Computed values

Ca4MgSi2N6 [Fddd, no. 70], Al incorporated on the Si sublattice (AlSi)
functional: r²SCAN with HSE06 band edges
remark: further charges may be stable
number of unpaired electrons (q = 0): 1
number of unpaired electrons (q = -1): 0.00

Ruddlesden-Popper Sr2TiO4 [I4/mmm], N on O's site, site 4c at 0 0.5 0
functional: r²SCAN with HSE06 band edges
remark: further charges may be stable
number of unpaired electrons (q = +3): 2
number of unpaired electrons (q = +2): 1
number of unpaired electrons (q = 0): 1
number of unpaired electrons (q = -1): 0.00